Computed values

| crystal | theory | N-N distance in the transition state (breaking bond) [Å] | magnitude of the transition state's imaginary frequency (rigid slab) [cm-1] | net Bader charge on the adsorbate in the transition state [e] | zero-point correction to the forward barrier [eV] |
|---|---|---|---|---|---|
| surface dissociation step N2H4(ad) → 2 NH2(ad) on ruthenium(10-15) | rev-vdW-DF2 | 1.81 | 488 | -0.05 | -0.10 |